Simulation summary

With DFT-LDA, we obtain for the (010) surface of In3P2As [No. 44] (film 18.9 angstroms in thickness) a valence band maximum below the vacuum level of 5.19 eV. Calculations on a sheet of In4Se3S [C2/m] (2 layers) with HSE06@PBE yield a valence band maximum below the vacuum level of 6.10 eV. With GGA-PBEsol, we obtain for the (010) surface of SnHfS3 [No. 62] (film 3.7 angstroms in thickness) a valence band maximum below the vacuum level of 6.27 eV. With LAK, we obtain for the (110) surface of GeSe2 [No. 122] (film 15.0 angstroms in thickness) a valence band maximum below the vacuum level of 6.45 eV.